Task: estimate the HSE result for RbCdSbBr₃Cl₃ (P1, No. 1) (remark: without LO-TO splitting).
Answer: highest optical phonon frequency at Γ 227 cm^-1

Q: What does rVV10 give for TiWS2Te2 (P3m1) (remark: without LO-TO splitting)?
A: The highest optical phonon frequency at Γ is 371 cm^-1.

Task: estimate the HSE result for CaPt₃Si (I4mm, No. 107) (remark: without LO-TO splitting).
Answer: highest optical phonon frequency at Γ 476 cm^-1

Q: What does PET-MAD-S 1.6 (machine-learned potential) give for In2Ga3Al2As7 (R3m) (remark: without LO-TO splitting)?
A: The highest optical phonon frequency at Γ is 375 cm^-1.